{"formula": "chalcopyrite BeSnAs2", "sg": "I-42d", "xc": "HSE06", "calculated Eg^dir [eV]": 1.54}